First-principles data

Formula & Symmetry & Case & Functional & Result \\
\hline
Sr$_2$Rh$_4$AgSn$_3$ & #115 & neutral silver antisite on the rhodium site (site 2 of 3), supercell of 30 atoms & PBEsol & density of electronic states g(E) within roughly 0.4 eV on either side of the Fermi level 0.511 states/eV per atom \\
Ti$_8$C$_4$N$_3$O & #166 & neutral native oxygen interstitial, supercell of 32 atoms & SCAN & density of electronic states g(E) within roughly 0.4 eV on either side of the Fermi level 0.319 states/eV per atom \\
Y$_2$CuSe & #166 & neutral copper vacancy, supercell of 28 atoms & r2SCAN & density of electronic states g(E) within roughly 0.4 eV on either side of the Fermi level 0.713 states/eV per atom \\
Heusler MnCo$_2$Ge & - & lutetium replacing manganese, site fraction 1/8 & r2SCAN & density of electronic states g(E) within roughly 0.4 eV on either side of the Fermi level 0.385 states/eV per atom; electron spin polarization in an energy window around E$_F$ 51.94 %; total magnetic moment per cell 36.2 μB; maximum site-projected spin moment 3.358 μB \\
Ti$_2$NbMo$_5$ & #139 & - & HSE03 & density of electronic states g(E) within roughly 0.4 eV on either side of the Fermi level 0.924 states/eV per atom \\
Ge$_3$C$_2$ & #44 & neutral carbon vacancy (site 2 of 2), supercell of 30 atoms & r2SCAN+D3(BJ)-ATM+SOC & density of electronic states g(E) within roughly 0.4 eV on either side of the Fermi level 0.128 states/eV per atom \\
ordered Ge$_{1.5}$Si$_{3.5}$C & #8 & neutral germanium vacancy (next to 4 Si), supercell of 36 atoms & HSE06 & density of electronic states g(E) within roughly 0.4 eV on either side of the Fermi level 0.050 states/eV per atom \\
Pt$_6$AuIn & #123 & neutral platinum antisite on the gold site, supercell of 32 atoms & mBEEF & density of electronic states g(E) within roughly 0.4 eV on either side of the Fermi level 0.882 states/eV per atom \\